First-principles data

RPBE//rev-vdW-DF2 run on NH2/Ir(100), slab cell with a surface area of 1.19 nm² (remark: the surface itself rearranges; a forced packing, past saturation) finished: mean formation energy per adsorbate (14.3 per nm², against NH3(g) and H2(g)) = 0.71 eV
G0W0@ωB97X-D3(BJ)//ωB97X-D3(BJ) run on gaseous CoCp(py), name: (cyclopentadienyl)(pyridine)cobalt (remark: not checked against measurements) finished: binding energy of occupied level 13 (counted from the highest, with levels of like energy grouped) = 11.7 eV, binding energy of occupied level 14 (counted from the highest, with levels of like energy grouped) = 11.8 eV, binding energy of occupied level 15 (counted from the highest, with levels of like energy grouped) = 12.0 eV, binding energy of occupied level 16 (counted from the highest, with levels of like energy grouped) = 12.4 eV, binding energy of occupied level 17 (counted from the highest, with levels of like energy grouped) = 12.6 eV, binding energy of occupied level 18 (counted from the highest, with levels of like energy grouped) = 12.7 eV
RPBE ΔSCF on r2SCAN+rVV10 geometries run on bare Ta(110), surface Ta atom (bonded to H and 10 Ta, and to C of the adsorbate; 0.1 Å above the adsorbate-free surface's top heavy atom; one of 3 alike) beside the adsorbed product of the step Et* → CH2=CH2* + H* (earlier: Et is adsorbed alone), coverage 0.81 per nm² (remark: the product may have lower forms) finished: core-level Ta 4f7/2 binding energy (from the Fermi level, calibrated to one measured line) = 22.12 eV, core-level Ta 4f7/2 binding-energy shift (relative to the substrate's own line) = 0.56 eV
rev-vdW-DF2 run on BH3 adsorbed on Br-precovered Mo(321) with 6.3 Br atoms per nm², slab cell with a surface area of 1.11 nm² (remark: this method missed its lab check on clean surfaces) finished: adsorption energy (negative if bound) = -2.31 eV, change in adsorption energy from the clean surface (positive if weaker) = 0.57 eV
r2SCAN on HSE06 geometries run on rutile TiO2 (P42/mnm), Mo on Ti's site, charge -1, spin 3/2, about D2h symmetry, nucleus: O with 2 Ti at 1.91 Å and 1 Mo at 2.05 Å, 2.05 Å from the atom with the most spin, mean of 2 alike (remark: in a test radical the isotropic part was over 25% off the all-electron value) finished: isotropic ¹⁷O hyperfine coupling a = 1.44 MHz, axial ¹⁷O hyperfine coupling b (A∥ = a + 2b) = -0.70 MHz
RPBE//rev-vdW-DF2 run on CH2CH2I adsorbed on the Rh(111) surface with 1.9 preadsorbed acetylacetonate ligands per nm², 1.57 nm² cell, acac: acetylacetonate (remark: the same calculation in rev-vdW-DF2 missed its lab check on clean surfaces; an adsorbed state may be short-lived) finished: formation energy (against CH4(g), HI(g) and H2(g)) = 2.55 eV
DD-r2SCAN run on cubic boron arsenide, defect pair of a Si atom occupying a B lattice site and antisite As on the B sublattice, charge-state-specific ground-state geometry (remark: the pair may not be bound; not checked against measurements) finished: lowest principal value of the elastic dipole (positive if it expands the crystal) (charge +1, Fermi level at the valence band top) = 24.2 eV, middle principal value of the elastic dipole (positive if it expands the crystal) (charge +1, Fermi level at the valence band top) = 27.2 eV, highest principal value of the elastic dipole (positive if it expands the crystal) (charge +1, Fermi level at the valence band top) = 35.6 eV
r2SCAN on HSE06 geometries run on wurtzite aluminum nitride, defect pair of a Sc atom occupying an Al lattice site and a Li atom occupying an Al lattice site, charge 0, spin 1, about Cs symmetry, nucleus: Al with 4 N at 1.87 to 1.88 Å, 1.88 Å from the atom with the most spin, mean of 2 alike (remark: the isotropic part lacks core polarization) finished: isotropic ²⁷Al hyperfine coupling a = -13.3 MHz, axial ²⁷Al hyperfine coupling b (A∥ = a + 2b) = 0.34 MHz